Cs2MnF5 [P4/mmm, #123], (001) plane strained biaxially by +1% by PET-OMat-S (machine-learned potential) (remark: not the ground state) => cell volume per atom 23.3 Å3/atom